Simulation summary

Crystal  Space group  Functional  Remark  Theoretical fundamental gap including spin–orbit effects [eV]
WPt  Pmma  r²SCAN  -  0.00
La$_{2}$Pd$_{3}$PtSb$_{4}$  P$\bar{4}$m2, tetragonal  HSE  -  0.00
La4BiTe3  I4/mmm  r2SCAN+rVV10  -  0.00
Ba$_{6}$SbTe$_{2}$I$_{3}$  C2/m, monoclinic  HSE  -  0.00
Tl4TmY3S8  R-3m  HSE  4f levels left out  1.84
BaPb$_{3}$Ti$_{4}$O$_{12}$  Pmm2, orthorhombic  r²SCAN  -  2.21
TaMo$_{15}$  Pm$\bar{3}$m, cubic  r²SCAN  -  0.00
TaZrGe₂Sb₂  No. 99  r²SCAN  -  0.00
Th$_{4}$Pd$_{10}$In$_{21}$  C2/m, monoclinic  r²SCAN  -  0.00
Y$_{2}$CoPt  Pmc2$_{1}$, orthorhombic  r²SCAN  -  0.00
BaIn2SnBi2  Pmc21  r2SCAN+rVV10  -  0.00
SnSb$_{2}$Te$_{3}$  P$\bar{3}$m1, trigonal  HSE  -  0.00
HfTiSi2  P21/m  r²SCAN  -  0.00
PtCu4Au5  P4/mmm  r²SCAN  -  0.00
InSnSb  P3m1  HSE  -  0.00
Hf$_{3}$Pd$_{4}$As$_{4}$  Pm, monoclinic  HSE  -  0.00